Computed values

## TiMoSi$_{4}$ (titanium molybdenum silicide) in C2/m
DFT-HSE06 results
theoretical band gap: 0.00 eV

## TaVTi$_{4}$Ga$_{2}$ intermetallic in I4/mmm
DFT-r2SCAN results
volume: 16.1 Å³/atom